First-principles data

Compound & Space group & System & Theory & Calculated bandgap [eV] \\
\hline
NiCuAl & F-43m, no. 216 & - & DFT-LDA & 0.00 \\
epsilon-Ti2N & P42/mnm & (001) surface, 6.0 Å film & revPBE & 0.00 \\